{"formula": "bare Co(0001)", "case": "surface Co atom (bonded to 9 Co, and to S of the adsorbate; 0.1 Å above the adsorbate-free surface's top heavy atom; one of 2 alike) beside intact adsorbed BuSH, coverage 1.19 per nm²", "xc": "r2SCAN+rVV10", "remark": "at best metastable, as a reacted form is lower", "length of the shortest cobalt–cobalt bond [Å]": 2.43, "maximum bond distance r_max(Co–Co) [Å]": 2.54, "r(Co_surf–S_ads) [Å]": 2.23}